We ran rev-vdW-DF2 on the reaction cyclo[C(CHCH3)CHCHCHCH]* + O* → cyclo[C(CHCH2)CHCHCHCH]* + OH* on Mo(110) (remark: this method missed its lab check) and found that its barrier height from the separately adsorbed reactants is 1.12 eV.
When the step CH3OH* + F* → CH3O* + HF* on Ir(111) with a preadsorbed F coverage of 11.6 nm⁻² (1.03 nm² cell) is calculated with r2SCAN+rVV10//rev-vdW-DF2 (remark: the same calculation in rev-vdW-DF2 missed its lab check on clean surfaces' barriers; only an estimate, as no saddle converged), the barrier height from the separately adsorbed reactants is 0.48 eV and the ΔETS relative to the clean surface (gas-phase reference for both) is -1.07 eV.
We ran r2SCAN+rVV10//rev-vdW-DF2 on the reaction Rh(EtCp)(cod)* + H* → Rh(cod)* + EtCpH* on Rh(211) (EtCpH: 1-ethylcyclopentadiene, cod: 1,5-cyclooctadiene) (remark: the same calculation in rev-vdW-DF2 missed its lab check; the barrier may be far too high, as the path may not begin at the reactant's lowest pose; only an estimate, as no saddle converged; the slab's lower magnetic state isn't used) and found that its barrier height from the separately adsorbed reactants is 1.51 eV.
We ran r2SCAN+rVV10//rev-vdW-DF2 on Ru(C2H5)* + O* → Ru(CH3CH)* + OH* on Ru(0001) (remark: the same calculation in rev-vdW-DF2 missed its lab check) and found that its barrier height from the separately adsorbed reactants is 1.45 eV.